DFT results

[DFT-PBEsol] orthorhombic MgZnSe2 (#31): volume = 25 Å³/atom
[WC] orthorhombic NiAuIn (#74), ε = +3% along [010], all other strain components zero: density of states within about 0.2 eV of the Fermi level = 0.431 states/eV per atom
[DFT (r2SCAN)] monoclinic Ti4SiGe3 (#8): density of states within about 0.4 eV of the Fermi level = 0.486 states/eV per atom, highest zone-centre vibration of the computed cell = 384.9 cm⁻¹, energy of mixing from TiSi and TiGe in the Cmcm structure = 8.635 meV/atom
[DFT (r2SCAN)] orthorhombic WAlS4 (#65), [100], [001] shear strain component = +5.4%: density of states within about 0.2 eV of the Fermi level = 0.577 states/eV per atom, energy relative to the unstrained cell = 11.87 meV/atom, shear stress = 3.680 GPa
[evGW0@r2SCAN] monoclinic SrGe2Br6 (#12): computed band gap = 4.0 eV
[DFT (r2SCAN)] tetragonal CaPbO2S (#99): formation energy = -1.7 eV/atom
[DFT (r2SCAN)] tetragonal V4MoAl (#123), P = 4 GPa: density of states within about 0.2 eV of the Fermi level = 0.760 states/eV per atom
[AM05] monoclinic Cs2Te5 (#12) (remark: doubtful: it includes the strain energy of another functional's geometry): formation energy = -0.5 eV/atom